Calculated properties

Pt2TiO6 in P21212, (111) surface by r2SCAN+U (remark: may be polar) → E_surf 1.6 J m-2
trigonal Li2V3Se4 in P-3m1 by r²SCAN → K0 66 GPa